Calculated properties

HSE run on wurtzite AlN, complex of an O dopant on a N site and an Al vacancy defect, charge -1, spin 1/2, about C1 symmetry, nucleus: Al with 4 N at 1.87 to 1.89 Å, 1.88 Å from the atom with the most spin (remark: the isotropic part lacks core polarization) finished: aluminum-27 A-tensor principal value closest to zero = -22.6 MHz, ²⁷Al principal hyperfine constant A_ii (middle in magnitude) = -26.5 MHz, aluminum-27 A-tensor principal value with the largest magnitude = -27.0 MHz
HSE run on corundum (Al2O3), C dopant on an O site, charge -1, spin 1/2, about C2 symmetry, nucleus: Al with 1 C at 1.88 Å and 5 O at 1.88 to 2.06 Å, 1.88 Å from the atom with the most spin, mean of 2 alike (remark: the isotropic part lacks core polarization) finished: aluminum-27 A-tensor principal value closest to zero = -4.78 MHz, ²⁷Al principal hyperfine constant A_ii (middle in magnitude) = -15.4 MHz, aluminum-27 A-tensor principal value with the largest magnitude = -16.0 MHz